Simulation summary

Q: What does HSE06 on r2SCAN geometries give for an O atom (bonded to 2 In, 1 Ga and 1 Zn; 2.78 Å from the defect) at interstitial H (charge -1; as a hydroxyl; nearest metals Zn at 2.5 Å, In at 2.7 Å, In at 2.7 Å, In at 2.9 Å and Ga at 3.1 Å) in amorphous In-Ga-Zn oxide (In:Ga:Zn = 4:2:3) (remark: such values missed their lab check; a learned potential made the glass; it may ionize in a larger cell; metals trap two of the electrons, and in HSE06 such forms are almost never as stable as charge +1)?
A: The ¹⁷O QCC (C_Q) is -3.10 MHz.

Q: What does PBE0-D3(BJ)//ωB97X-D3(BJ) give for the gas-phase dissociative ionization e⁻ + Nb(OEt) → Nb + OEt⁺ (rearranged) + 2 e⁻ (remark: not checked against measurements)?
A: The thermodynamic threshold energy at 0 K is 10.42 eV.